compound & case & theory & remark & ε(+2/0) − E$_{VBM}$, In$_{0.5}$Ga$_{0.5}$As [eV] \\
\hline
an O vacancy with added 2 H near the interface of Al2O3 on In0.5Ga0.5As(110) & 0.3 Å into the amorphous Al2O3 from interface 1, the upper (110) face of In0.5Ga0.5As against Al2O3 & HISS & one site in one model; one charge is only metastable; the glass itself may hold the carrier; includes a wider rearrangement of the stack; the same calculation in HSE06 missed its lab check & 1.18 \\